DFT results

Q: What does DFT (PBEsol) give for BiHgNa [F-43m, No. 216]?
A: The ρ(300 K) with SOC for 8 nm × 8 nm wire is 105.0 micro-ohm cm.

Q: What does DFT (PBEsol) give for Al3Ir4Mg [Im-3m, No. 229]?
A: The ρ(300 K) with SOC for 8 nm × 8 nm wire is 21.9 micro-ohm cm.